DFT results

With r2SCAN with HSE06 band edges, we obtain for v(Ba) in BaMgO2 (space group P4/nmm) (in the growth that favours it most) (remark: further charges may be stable) a formation energy E_f of the defect with charge -1 for a Fermi level at the top of the valence band of 3.86 eV and a formation energy E_f of the defect with charge -2 for a Fermi level at the top of the valence band of 4.99 eV.
Calculations on GaV4S8(100) surface (space group F-43m) (outermost layer 4 S, subsurface 2 V) with DFT-r2SCAN yield a local magnetic moment of the topmost V atoms of 0.82 μB.
With DFT-HSE06, we obtain for Si(Ga) in Na8Ga2O7 (space group P21/c) (site 4e at 0.41 0.2 0.23) a transition level ε(0/+) measured from the VBM of 3.90 eV and a transition level ε(0/+) measured down from the CBM of 0.07 eV.
With r2SCAN with HSE06 band edges, we obtain for Mg(Dy) in DyPS4 (space group I41/acd) (site 8a at 0 0.25 0.38, in the growth that favours it most) a formation energy E_f of the defect with charge +1 for a Fermi level at the top of the valence band of 1.06 eV, a formation energy E_f of the defect with charge 0 for a Fermi level at the top of the valence band of 1.40 eV and a formation energy E_f of the defect with charge -1 for a Fermi level at the top of the valence band of 2.17 eV.
Calculations on Zn on Ge's site in diamond-cubic Ge (space group Fd-3m) with DFT-HSE06 yield a total magnetic moment in charge state -2 of 0 μB.
With DFT-r2SCAN, we obtain for the (001) surface of PuRuB2 (space group Pnma) (ending in Ru over Pu) a workfunction of 3.1 eV.
Calculations on the (11-1) surface of Cu(OH)F (space group P21/c) (ending in F over Cu, from the bulk band edges) with r2SCAN+rVV10 yield a CBM depth below vacuum of 5.2 eV.
With DFT-HSE06, we obtain for Mg(Li) in Li4UO5 (space group I4/m) a transition level ε(0/+) measured from the VBM of 3.29 eV and a transition level ε(0/+) measured down from the CBM of 0.75 eV.
Calculations on Hg on Cu's site in Cu2HgSnS4 (space group I-42m) with r2SCAN with HSE06 band edges yield a transition level ε(0/+) measured from the VBM of 0.69 eV and a transition level ε(0/+) measured down from the CBM of 0.00 eV.
With DFT-r2SCAN, we obtain for a C(O)-Zr(In) pair in bixbyite In2O3 (space group Ia-3) (remark: C_O–Zr_In(+2) has rearranged away from the named sites) a metastable transition level ε(2+/3+) measured from the VBM of 1.20 eV and a metastable transition level ε(+/2+) measured from the VBM of 1.76 eV.
Calculations on N(Se) in ZnIn2Se2S2 (space group P1) (site 1a at 0.13 0.64 0.73) with DFT-HSE06 yield a transition level ε(-/0) measured from the VBM of 1.12 eV and a transition level ε(-/0) measured down from the CBM of 1.06 eV.
With DFT-HSE06, we obtain for Si(B) in ZnTi(BO3)2 (space group P21/c) (remark: further charges may be stable) a transition level ε(0/+) measured from the VBM of 3.37 eV and a transition level ε(0/+) measured down from the CBM of 1.01 eV.